compound  case  method  remark  ⁷¹Ga quadrupolar coupling constant C_Q [MHz]  quadrupolar asymmetry parameter ηQ
amorphous InGaZnO4 of low density (5.24 g/cm³)  Ga atom (bonded to 4 O at 1.82 to 1.85 Å), defect-free, quenched sample 2  DFT-r2SCAN  such values missed their lab check; a learned potential made the glass  -6.2  0.66